evGW0 gives monoclinic Mg₄ZnO₅ (C2/m) a calculated electronic band gap of 6.84 eV. DFT-r2SCAN predicts that hexagonal Mg₃Pt (P6₃/mmc) has a net magnetization of 0.00 μB per atom.